[r²SCAN+rVV10 with HSE06 band edges] Bi2Te2S on MoSi2N4 (remark: this method failed a lab check: barrier for holes): valence band offset of MoSi2N4 with respect to Bi2Te2S = -0.418 eV